DFT results

Within MACE-MPA-0 (machine-learned potential), GaRu2Ti3 (No. 123) (lattice fixed to that of Ti3Fe2Ga) (remark: without LO-TO splitting) is found to have a highest-frequency Γ mode without LO–TO splitting of 325 cm⁻¹.